First-principles data

reaction Ru(CH3)(Cp)* → Ru(Cp)* + CH3* on Ru(0001) by RPBE//rev-vdW-DF2 (remark: this method puts whole depositions too far uphill) → reaction energy (each species adsorbed separately) -0.91 eV
cyclo-CH2CH2CH2CH2CH2_ads at the Mo(110) surface by rev-vdW-DF2 → longest C-C bond length within the adsorbate 1.55 Å
α-quartz SiO2, F-Hf pair (F_{O}–Hf_{Si}), charge +1, atom: O with 1 Si at 1.62 Å and 1 Hf at 1.89 Å, 1.9 Å from the defect by PBEsol ΔSCF on r²SCAN geometries (remark: such values missed their lab check) → core-level O 1s binding-energy shift (relative to the perfect crystal) 0.00 eV
ZrO2, tetragonal, S.G. P42/nmc, 6.25% of cation sites occupied by Ti, no applied stress, one SQS realization with cell contents Zr30Ti2O64 by r²SCAN+rVV10 (remark: this method missed its lab check; the cell is held, and may deform if free) → mean static permittivity (at fixed strain) 50.9, lowest principal static permittivity (at fixed strain) 19.0, middle principal static permittivity (at fixed strain) 63.1, highest principal static permittivity (at fixed strain) 70.5
bare α-Al2O3(0001), ordered monolayer of the thiol C6HF5S (R-SH → RS* + H*, R = pentafluorophenyl, H* on a surface anion), 3.41 molecules per nm², 2 per cell by rev-vdW-DF2 → mean number of bonds to the surface 1.5 per molecule, bond length from the molecule's F to the surface's Al 2.08 Å, mean bond length from the molecule's S to the surface's Al 2.26 Å
cubic Y2O3, Ru replacing Y (Ru_{Y}), substitutional site 8a, coordination number 6 with O ligands, mean bond length at the site 2.28 Å by r²SCAN with HSE06 band edges (remark: less sure for a partly filled d or f shell; the host's gap may be too narrow) → transition level above valence band (+2/+1) 2.13 eV, transition level below conduction band (+2/+1) 3.52 eV, transition level above valence band (+1/0) 3.06 eV, transition level below conduction band (+1/0) 2.60 eV, transition level above valence band (0/-1) 3.88 eV, transition level below conduction band (0/-1) 1.77 eV
amorphous InGaZnO4 quenched at 270 K/ps, H atom (neighbours Zn at 1.64 Å (which has 3 O), In at 2.06 Å (5 O); nearest O at 2.58 and 2.62 Å) at interstitial H (charge -1; as H on metal; nearest metals Zn at 1.6 Å, In at 2.1 Å, Ga at 2.3 Å, Ga at 2.9 Å and Ga at 3.0 Å) by r²SCAN (remark: such values missed their lab check, which had only other elements; a learned potential made the glass; usually not the lowest form at this charge) → quadrupole coupling C_Q of ²H 0.059 MHz, field-gradient asymmetry η 0.25
solid Hf(C16H36N4P2)(Me)2 (C16H36N4P2 has SMILES CC(C)(C)[N-]P1N(C(C)(C)C)P([N-]C(C)(C)C)N1C(C)(C)C), molecular crystal, space group P212121, 4 formula units per primitive cell, an ordered model of a disordered crystal by rev-vdW-DF2 → density 1.526 g/cm³, shortest lattice constant 9.790 Å, middle lattice constant 14.994 Å, longest lattice constant 16.453 Å
A-La2O3, Al-O pair (Al_{La}–O_{i}), global-minimum configuration found for each charge state by HSE (remark: the supercell may bias an open shell's anisotropy; not checked against measurements) → slope of the formation energy with tensile biaxial strain in the (001) plane (charge +1, Fermi level at the valence band top) 188 meV/%, slope of the formation energy with tensile strain under uniaxial stress along [100] (charge +1, Fermi level at the valence band top, minimum over orientations) -49 meV/%, slope of the formation energy with tensile strain under uniaxial stress along [100] (charge +1, Fermi level at the valence band top, maximum over orientations) 77 meV/%
diamond cubic Si, C–vacancy pair (C_{Si}–V_{Si}), total spin moment of 1 μB in the -1 charge state and 0 μB in the -2 charge state by r²SCAN (remark: the spin is unsure; other motions may carry the capture; the carrier moves to other atoms on the way, and a lower barrier may exist; one charge would lose its carrier to a band; such barriers missed their lab check, and real ones can be far lower) → Marcus capture barrier (hole capture at charge -2) 0.36 eV
wurtzite Al0.75Sc0.25N with Ga on 8.33% of the cation sites, (0001) film at +3% biaxial strain, one quasi-random Al32Sc12Ga4N48 cell by GGA-PBEsol (remark: not checked against measurements) → static permittivity perpendicular to c (at fixed strain) 10.29, static permittivity along c (at fixed strain) 15.47
O diffusion away from the bulk at the Si-terminated IrSi(011) surface, axes b < a < c, 1.3 O atoms/nm², from its most stable site 2.15 to 4.3 Å deep to that up to 2.15 Å deep by BEEF-vdW on rescaled rev-vdW-DF2 geometries (remark: not checked against measurements; a whole plane shifted sideways, so it may depend on the slab's size) → overall barrier (without zero-point energy) 0.43 eV
NH2- and NH-covered beta-phase Si3N4(0001) (6.0 and 6.0 per nm², respectively), N atom (in NH; bonded to H, and to N and Si of the surface) of reacted NH (turned into H3N2 (with NH2 from the slab, on Si)), surface coverage 0.67 nm⁻² by r²SCAN ΔSCF on r²SCAN+rVV10 geometries (remark: not checked against measurements; other products may be lower) → core-level N 1s binding-energy shift (relative to N bonded to 3 H in gaseous NH3) -2.81 eV, initial-state part of the N 1s shift (relative to N bonded to 3 H in gaseous NH3) -0.24 eV, final-state (screening) part of the N 1s shift (relative to N bonded to 3 H in gaseous NH3) -2.57 eV
pristine W(110), reaction SiH3(NSi2H6) → SiH2(NSi2H6)* + H* at a full inhibitor layer of aniline (bound by aniline → C6H6N* + ½ H2; 2.0 per nm²), less one molecule per cell,, A = 1.48 nm² per cell by r²SCAN+rVV10 (remark: not checked against measurements) → transition-state energy (relative to the separated reactants) -6.26 eV, activation barrier (from the adsorbed state) 0.02 eV, shift of the transition-state energy by the inhibitor (inhibited less uninhibited surface, each at its best site) 0.66 eV, reaction energy (from the separated reactants to the adsorbed products) -6.62 eV
Si0.5Ge0.5(100)-(2×1), with one Cl on each dimer atom, etch step (*Ge)2GeCl2 + Cl2(g) → (*Ge)GeCl3 + *GeCl (Cl2 breaking the Ge-Ge back bond; once the site has reacted with 1 Cl2), at a site where one Ge atom starts bonded to Cl at 2.14, Cl at 2.25, Ge at 2.43, Ge at 2.53 Å, 1.22 nm² cell by r²SCAN+rVV10 (remark: this method missed its lab check on barriers; a lower path may exist; includes the strain of a crowded layer; one random arrangement of the alloy) → activation barrier (from the adsorbed state) 0.45 eV, transition-state energy (relative to the separated reactants) 0.29 eV, reverse barrier 2.69 eV, overall barrier (largest rise from any state to a later one) 0.45 eV
substitutional Ta on one Si site 1.9 Å below the Si-terminated PtSi(011) surface, axes chosen so that b < a < c by r²SCAN+rVV10 on rescaled rev-vdW-DF2 geometries (remark: the same calculation in rev-vdW-DF2 missed its lab check on pure metals) → substitution energy (Ta taken from solid Ta, Si returned to solid Si) 1.76 eV, segregation energy (from the like site 5.1 Å deep, negative if this site is favored) -0.18 eV
SiF2 adsorbed on Ru/Si-terminated CsCl-type RuSi(110) by detailed balance with unit sticking on RPBE//rev-vdW-DF2 (remark: the same calculation in rev-vdW-DF2 missed its lab check on binding energies) → log10 of the desorption rate constant in s⁻¹ (200 °C) -1.8, log10 of the desorption rate constant in s⁻¹ (300 °C) 1.4, log10 of the desorption rate constant in s⁻¹ (400 °C) 3.6
bare Rh(111) surface, Se atom (bonded to 2 H, and to Rh of the surface) of intact adsorbed H2Se, surface coverage 1.01 nm⁻² by r²SCAN ΔSCF on r²SCAN+rVV10 geometries (remark: not checked against measurements; at best metastable, as a reacted form is lower) → core-level Se 3d5/2 binding-energy shift (relative to Se bonded to 2 H in gaseous H2Se, after adding the adsorbate-free surface's work function) -1.20 eV, initial-state part of the Se 3d5/2 shift (relative to Se bonded to 2 H in gaseous H2Se, after adding the adsorbate-free surface's work function) 2.21 eV, final-state (screening) part of the Se 3d5/2 shift (relative to Se bonded to 2 H in gaseous H2Se, after adding the adsorbate-free surface's work function) -3.41 eV
a-In–Ga–Zn–O with cation ratio In:Ga:Zn = 3:2:1, Ga atom (bonded to 5 O at 1.81 to 2.01 Å), defect-free, melt-quenched sample 1 by LAK on r²SCAN geometries (remark: such values missed their lab check; a learned potential made the glass; the sign means little, as η is near 1) → quadrupole coupling C_Q of ⁷¹Ga 22.9 MHz
single gas-phase pair of neutral F and Ti atoms, lowest state found, positive when the dipole vector (− to +) points toward Ti by scalar-relativistic r²SCAN → dipole moment (0.9 Å apart) -2.76 D, dipole moment (1 Å apart) -2.41 D, dipole moment (1.1 Å apart) -2.64 D, dipole moment (1.2 Å apart) -1.96 D, dipole moment (1.3 Å apart) -1.24 D, dipole moment (1.4 Å apart) 0.69 D
the gas-phase dissociation IrH(PF3)4⁺ → Ir(PF3)4 + H⁺ by ωB97M-V//ωB97X-D3(BJ) (remark: not checked against measurements) → dissociation energy at 0 K 8.84 eV
the reaction SiC* → C* + Si* on Si-terminated tetragonal MoSi2(112) by rev-vdW-DF2 (remark: the surface itself rearranges) → C-Si distance in the transition state (breaking bond) 2.84 Å, magnitude of the transition state's imaginary frequency (rigid slab) 142 cm-1, net Bader charge on the adsorbate in the transition state -1.78 e, zero-point correction to the forward barrier -0.03 eV
Ta(NH3)I3 adsorbed on N-terminated ε-TaN(10-11) by optB88-vdW//rev-vdW-DF2 (remark: the same calculation in rev-vdW-DF2 missed its lab check; some starts fell apart, so it may be short-lived) → formation energy (against Ta(s), HI(g), NH3(g) and H2(g)) -7.59 eV
adsorbed Sn atom on suspended monolayer SnS with the puckered, black-phosphorus-like structure by r²SCAN+rVV10 (remark: not checked against measurements) → binding energy of the free neutral atom to the sheet (positive if bound) 1.82 eV
o-HfO2:Ce (Pca2₁, 12.5% of cations) with the dopants filling successive neighbouring cation planes stacked along [010], Hf28Ce4O64 supercell, zero stress by HSE (remark: not checked against measurements) → Hill bulk modulus 212 GPa, Hill shear modulus 107 GPa
MoI2* + H* → MoI* + HI* on Si-terminated Mo3Si(110) by RPBE//rev-vdW-DF2 (remark: probably too high; only an estimate, as no saddle converged) → activation barrier from the separately adsorbed reactants 1.42 eV
neutral loss of CO on electron ionization of gaseous Mo(CO)4(OH2) (products: Mo(CO)3(OH2)⁺ + CO + 2 e⁻) by r²SCAN-D4//ωB97X-D3(BJ) (remark: not checked against measurements) → thermochemical threshold energy at 0 K 9.20 eV
SiI2N(C(CH3)(NCH3))(CH3) fragment on Co–Si-terminated CoSi2 (110) by r²SCAN+rVV10//rev-vdW-DF2 (remark: the same calculation in rev-vdW-DF2 missed its lab check; some starts fell apart, so it may be short-lived) → formation energy (against CH4(g), NH3(g), SiH4(g), HI(g) and H2(g)) 0.47 eV
gaseous Ga(iPr)3, name: triisopropylgallium by r²SCAN-D4//ωB97X-D3(BJ) (remark: not checked against measurements) → adiabatic ionization energy 7.13 eV, adiabatic electron affinity 0.29 eV, anion vertical detachment energy 0.95 eV
HiPr-amd adsorbed on Si-terminated NiSi2(111), HiPr-amd: N,N'-diisopropylacetamidine by detailed balance with unit sticking on optB88-vdW//rev-vdW-DF2 (remark: the same calculation in rev-vdW-DF2 missed its lab check on binding energies) → log10 of the desorption rate constant in s⁻¹ (200 °C) 3.8, log10 of the desorption rate constant in s⁻¹ (300 °C) 6.5, log10 of the desorption rate constant in s⁻¹ (400 °C) 8.3
Pt [Fm-3m], vacancy of Pt, in the lowest form on its migration path by RPBE (remark: the same calculation in PBEsol missed its lab check) → isotropic principal value of the elastic dipole (positive if it expands the crystal) -9.9 eV
Si2N2O [Cmc21], F on O's site next to N on O's site, charge 0, atom: Si with 4 N at 1.62 to 1.79 Å, 1.6 Å from the defect by r²SCAN → Bader charge of Si (ground state) 3.08 e, change in the Bader charge of Si (from the perfect crystal) -0.05 e